Calculated properties

With DFT-PBEsol, we obtain for a neutral Ga-on-Al antisite (GaAl) (site 2 of 3) in Al5GaAs6 (#115) (48-atom host supercell) a lowest photon energy hν with α ≥ 10 μm⁻¹ of 2.458 eV, a power reflection coefficient at 589 nm of 35.36 %, an index of refraction n for 589 nm light of 3.924, an imaginary refractive index (589 nm) of 0.187, an index of refraction n for 193 nm light of 1.127 and an imaginary refractive index (193 nm) of 2.421.
Calculations on the (001) facet of Pt5P2 (#15) (11.0 Å thick film) with DFT-PBEsol yield a work function Φ of 4.91 eV.
Calculations on the (110) facet of ZnAgY4 (#123) (12.5 Å thick film) with DFT-r2SCAN yield a surface formation energy of 1.00 J m⁻².
With DFT-HSE06, we obtain for Al2In2BAs3P2 (#8) a mixing energy relative to In2Al2BP5 and In2Al2BAs5 in the Cm structure of 16.23 meV per atom.
Calculations on a neutral Y vacancy (VY) in ZnIr2Y3Mg3 (#157) (27-atom host supercell) with DFT-r2SCAN yield a mean radial displacement of the defect's first coordination shell (positive outward) of -0.160 Å and a largest atomic shift in the host crystal of 2.881 Å.
Calculations on Sr4O2TeSe (#38) with DFT-PBEsol (remark: doubtful: the cell and its end members may not have kept one structure) yield a mixing energy relative to Sr2OTe and Sr2OSe in the Cmcm structure of 7.313 meV per atom.
Calculations on Al5V4 (#139) with DFT-PBEsol (remark: without LO-TO splitting) yield a top zone-centre optical mode of 365 cm-1.
With DFT-HSE06, we obtain for a neutral In-on-Pd antisite (InPd) (next to 6 In and 3 U) in InPdU (#157) (supercell size: 27 atoms, reference: pure elements) (remark: doubtful: it includes the strain energy of another functional's geometry) a ΔEf of 1.67 eV.
Calculations on the (100) facet of AlFe2LaO6 (#44) (5.6 Å thick film) with DFT-r2SCAN yield a mean distance to the closest neighbouring atom of 1.951 Å, a geometric slab thickness excluding atomic radii of 4.506 Å and a minimum nearest-neighbour distance of 1.809 Å.
With DFT-r2SCAN, we obtain for a S atom occupying a Se lattice site (SSe) (site 2 of 3) in SnPSe3 (#14) (substitution level 1/24) a substitution energy E_sub of -0.21 eV.
With DFT-r2SCAN, we obtain for Sr2GeO4 (P21/m) a minimum nearest-neighbour distance of 1.759 Å.
Calculations on a (110) thin film of MoNb8 (thickness: approx. 14 Å) with DFT-PBEsol yield a calculated band gap of 0.00 eV.
Calculations on a neutral N vacancy (VN) in PtCoCa2N (#123) (supercell size: 30 atoms, reference: pure elements) with r2SCAN+rVV10 (remark: doubtful: it includes the strain energy of another functional's geometry) yield a ΔEf of 3.30 eV.
With DFT-PBEsol, we obtain for a neutral Al vacancy (VAl) (site 3 of 4) in Al4In2N3P3 (#156) (48-atom host supercell) (remark: doubtful) a net spin magnetic moment per cell of 0.392 μB and a maximum site-projected spin moment of 0.038 μB.
With SCAN+rVV10, we obtain for a sheet of Bi2Sb2S3Te3 an ionization energy of 5.18 eV.
With rev-vdW-DF2, we obtain for BaRh2Zn (R3m) (remark: doubtful: it includes the strain energy of another functional's geometry) a ΔHf of -0.22 eV/atom.
Calculations on a neutral Sb vacancy (VSb) (4-fold site) in GaPd4Ba2Sb3 (#115) (30-atom host supercell) with DFT-HSE06 yield a DOS within ~0.4 eV of EF of 0.470 states/eV per atom.
Calculations on the (100) surface of Ba4SbTe2Cl (I4/mmm) (3.4 Å film) with DFT-r2SCAN yield an E_vac − E_CBM of 1.82 eV.
Calculations on a neutral Cu vacancy (VCu) (next to 6 Cu and 6 Si) in Cu3Si2 (#166) (35-atom host supercell) with DFT-HSE06 yield a DOS within ~0.4 eV of EF of 0.255 states/eV per atom.
With DFT-r2SCAN, we obtain for a (10-11) thin film of Ni2PtCo2 (thickness t ≈ 9 Å (ordered-cell indices), Mn substitution at the outermost Co sites) a DOS within ~0.2 eV of EF of 0.862 states/eV per atom, a DOS spin polarization near EF of -61.13 % and a maximum site-projected spin moment of 4.022 μB.
Calculations on a Ba atom occupying a La lattice site (BaLa) (site 1 of 2) in In12La3Mg (#123) (substitution level 1/6) with SG4 (remark: doubtful: it includes the strain energy of another functional's geometry) yield a substitution energy E_sub of 1.09 eV.
With WC, we obtain for Ge3Sn4Si (I-42m) (remark: doubtful: it includes the strain energy of another functional's geometry) a mixing energy relative to Ge3Si5 and Ge3Sn5 in the I-42m structure of 24.38 meV per atom.
Calculations on a Se atom occupying an O lattice site (SeO) in spinel GeCu2O4 (#141) (substitution level 1/16) with DFT-r2SCAN yield a substitution energy E_sub of 3.53 eV.
With HISS, we obtain for the (10-10) facet of MnSc6As2 (#189) (6.2 Å thick film) a DOS within ~0.2 eV of EF of 0.628 states/eV per atom.